According to r2SCAN meta-GGA, the Va_Cu× defect in Cu₄Nb₅Si₄ (space group I4/m) (in the copper-rich limit) has a formation energy E_f of 1.29 eV.
At the r2SCAN meta-GGA level, the Va_Si× defect in Ge₁₁Si₁₈As₃ (space group P1) (1a position, fractional coordinates 0.39, 0.45, 0.18, silicon-rich environment) (remark: ends as As on Si's site beside a vacancy of As) shows a formation energy E_f of -0.87 eV.
According to r2SCAN meta-GGA, a neutral S vacancy in marcasite FeS2 (space group Pnnm) (S-rich) has a formation energy E_f of 3.24 eV.
According to r2SCAN meta-GGA, the Va_Y× defect in Zn₁₂Y (space group I4/mmm) (in the yttrium-rich limit) has a formation energy E_f of 3.83 eV.
At the r2SCAN meta-GGA level, the Va_N× defect in eta-trimanganese dinitride (space group I4/mmm) (in the nitrogen-rich limit) shows a formation energy E_f of 1.62 eV.
According to r2SCAN+rVV10, a neutral C vacancy in C4H20MnN4Te2 (space group C2/c) (site 8f at 0.18 0.21 0.15, C-rich) has a formation energy E_f of 0.19 eV.
According to r2SCAN meta-GGA, a neutral Li vacancy in β-Li3TaO4 (space group C2/c) (site 8f at 0.19 0.12 0.89, Li-rich) has a formation energy E_f of 5.29 eV.
According to r2SCAN meta-GGA, a neutral Rh vacancy in WRh3 (space group P63/mmc) (Rh-rich) has a formation energy E_f of 2.46 eV.
At the r2SCAN+rVV10 level, the Va_As× defect in La₄SiAs₂Se (space group P2/m) (Wyckoff site 1g, x = 0.5, y = 0, z = 0.5, arsenic-rich environment) shows a formation energy E_f of 3.64 eV.
At the r2SCAN+rVV10 level, the Va_Cd× defect in cadmium(II) telluride (space group P6₄22) (in the cadmium-rich limit) shows a formation energy E_f of 2.09 eV.
At the r2SCAN meta-GGA level, the Va_K× defect in Cu₃Tm₂KSe₅ (space group Cmcm) (in the potassium-rich limit) shows a formation energy E_f of 2.72 eV.
According to r2SCAN meta-GGA, the Va_Rh× defect in Rh₃CaB₂ (space group P6/mmm) (in the rhodium-rich limit) has a formation energy E_f of 2.99 eV.
According to r2SCAN meta-GGA, the Va_Si× defect in 3R-calcium disilicide (space group R3̄m) (in the silicon-rich limit) has a formation energy E_f of 2.64 eV.
At the r2SCAN meta-GGA level, the Va_Ni× defect in Al₄Ni₃ (space group Ia3̄d) (in the nickel-rich limit) shows a formation energy E_f of 1.78 eV.
According to r2SCAN+rVV10, the Va_Ni× defect in BiNiLa₂ (space group Pnma) (in the nickel-rich limit) has a formation energy E_f of 1.00 eV.
According to r2SCAN+rVV10, the Va_Cs× defect in GaCs₆Sb₃ (space group P2₁/m) (lattice site 2e, (x, y, z) = (0.74, 0.25, 0.22), at the Cs-rich chemical potential) has a formation energy E_f of 1.32 eV.
At the r2SCAN meta-GGA level, the Va_Sr× defect in Ni₅SrAs₃ (space group Cmcm) (in the strontium-rich limit) shows a formation energy E_f of 3.17 eV.
At the r2SCAN meta-GGA level, the Va_Ta× defect in C40 tantalum digermanide (in the tantalum-rich limit) shows a formation energy E_f of 2.19 eV.
At the r2SCAN meta-GGA level, the Va_Ba× defect in ZnBaTe₂O₇ (space group Ama2) (in the barium-rich limit) shows a formation energy E_f of 10.96 eV.
At the r2SCAN meta-GGA level, the Va_Hf× defect in Hf₇CeO₁₆ (space group P1) (1a position, fractional coordinates 0.54, 0.52, 0.45, hafnium-rich environment) shows a formation energy E_f of 14.75 eV.
At the r2SCAN meta-GGA level, a neutral Ga vacancy in InGa3N4 (space group Cm) (site 2a at 0.25 0 0.58, Ga-rich) shows a formation energy E_f of 6.53 eV.
According to r2SCAN+rVV10, the Va_Sb× defect in InSbS (space group C2/m) (in the antimony-rich limit) has a formation energy E_f of 1.52 eV.
At the r2SCAN meta-GGA level, the Va_Ta× defect in trirutile zinc tantalate (in the tantalum-rich limit) shows a formation energy E_f of 15.56 eV.
According to r2SCAN meta-GGA, a neutral V vacancy in ZrVSi (space group P4/nmm) (V-rich) has a formation energy E_f of 3.01 eV.
At the r2SCAN+rVV10 level, the Va_Sn× defect in Sn₅Te₇ (space group P3̄m1) (1a position, fractional coordinates 0, 0, 0, tin-rich environment) shows a formation energy E_f of 0.77 eV.
At the r2SCAN meta-GGA level, a neutral S vacancy in Ta2Pt3S8 (space group Pbam) (site 4h at 0.07 0.37 0.5, S-rich) shows a formation energy E_f of 2.33 eV.
At the r2SCAN meta-GGA level, a neutral Nb vacancy in β-Nb2C (space group P-31m) (Nb-rich) shows a formation energy E_f of 4.87 eV.
At the r2SCAN meta-GGA level, the Va_Bi× defect in Bi₂Sr₂O₂Se₃ (space group C2/m) (in the bismuth-rich limit) shows a formation energy E_f of 3.85 eV.
According to r2SCAN meta-GGA, the Va_Ba× defect in barium lutetium tantalate (space group Fm3̄m) (in the barium-rich limit) has a formation energy E_f of 9.29 eV.
According to r2SCAN+rVV10, the Va_Hg× defect in BeHgTe₂ (space group I4̄2d) (in the mercury-rich limit) has a formation energy E_f of 1.61 eV.
At the r2SCAN+U level, a neutral Ca vacancy in CaCu3Co4O12 (space group Im-3) (Ca-rich) shows a formation energy E_f of 9.08 eV.
According to r2SCAN meta-GGA, the Va_Sr× defect in Al₂Au₃Sr (space group Pnma) (in the strontium-rich limit) has a formation energy E_f of 3.25 eV.